According to DFT (r2SCAN), SrAg3As2 (#12) has a formation energy of -0.45 eV per atom.

At the DFT (r2SCAN) level, Rb2AgCdF6 (#139) shows an energy above hull of 26 meV/atom, a cohesive energy of 3.43 eV/atom and a density of 4.88 g/cm³.